According to HSE06, AuInGa₂ [P4/mmm] has a bulk modulus of 53 GPa. According to PET-OMat-S (machine-learned potential), TaHfMo₂P₄ [Amm2] has a bulk modulus of 184 GPa. According to PBEsol, InAl₃As₃Bi [P3m1] has a bulk modulus of 58 GPa. According to PBEsol, ScZrRu₂ [P4/mmm] has a bulk modulus of 178 GPa. At the PET-OMat-S (machine-learned potential) level, Ti6IrPd [I4/mmm] shows a bulk modulus of 138 GPa. At the SevenNet-0 (machine-learned potential) level, Cd₂Fe₃Si [R3̄m] shows a bulk modulus of 110 GPa. According to PBEsol, LiLaNI [R3m] has a bulk modulus of 47 GPa. At the SevenNet-l3i5 (machine-learned potential) level, SrPdO₃ [P6₃22] shows a bulk modulus of 83 GPa. According to PBEsol, CaLa₂Ru [P4/mmm] has a bulk modulus of 35 GPa. At the PBEsol level, AgHg₂LuSe₂S₂ [Cm] shows a bulk modulus of 31 GPa. According to PBEsol, Be₂HgZnSe₄ [P3m1] has a bulk modulus of 64 GPa. According to PET-OMat-S (machine-learned potential), Ni₄InSn₇ [Amm2] has a bulk modulus of 84 GPa. According to PBEsol, CaLaAlGaSi₂ [C2/m] has a bulk modulus of 68 GPa. According to PBEsol, LaYPdGa [Amm2] has a bulk modulus of 71 GPa. According to PBEsol, CdGa₂Se₃Te [P1] has a bulk modulus of 35 GPa. At the PET-OMAD-S (machine-learned potential) level, Mg₂CdO₃ [P3̄m1] shows a bulk modulus of 149 GPa. According to PET-OMat-S (machine-learned potential), ScNb₂Si [P4/mmm] (remark: doubtful: the cell is unstable against strain in DFT) has a bulk modulus of 127 GPa. According to PBEsol, WRh₂ [Immm] has a bulk modulus of 314 GPa. According to EAM (force field), Ta₃Co₂Cu [P3̄m1] has a bulk modulus of 190 GPa. At the PET-OMAD-S (machine-learned potential) level, Ca₂AsP₇ [P1] shows a bulk modulus of 48 GPa. According to PBEsol, ZnIn₄As₄S [R3m] has a bulk modulus of 57 GPa. According to SOGGA, Y₂O₂ClBr [P4mm] has a bulk modulus of 44 GPa. According to MACE-MPA-0 (machine-learned potential), CsRbH₂S₂ [Pm] (remark: doubtful: the cell is unstable against strain in DFT) has a bulk modulus of 12 GPa. At the PBEsol level, W2CSi [Pmn21] shows a bulk modulus of 258 GPa.